Calculated properties

DFT (r2SCAN) run on CaMoN3 [C2/m], at 600 K finished: lattice thermal conductivity within one 100 nm grain (a) = 2.1 W/(m K), lattice thermal conductivity within one 100 nm grain (b) = 4.1 W/(m K), lattice thermal conductivity within one 100 nm grain (c) = 2.7 W/(m K)
r2SCAN+U+rVV10 run on NiS2O6F2 [P-3], at 300 K finished: lattice thermal conductivity within one 100 nm grain (a) = 3.4 W/(m K), lattice thermal conductivity within one 100 nm grain (b) = 3.4 W/(m K), lattice thermal conductivity within one 100 nm grain (c) = 0.87 W/(m K)
r2SCAN+U run on BaNi(SO4)2 [C2/m], at 300 K finished: lattice thermal conductivity within one 100 nm grain (a) = 1.4 W/(m K), lattice thermal conductivity within one 100 nm grain (b) = 2.2 W/(m K), lattice thermal conductivity within one 100 nm grain (c) = 1.1 W/(m K)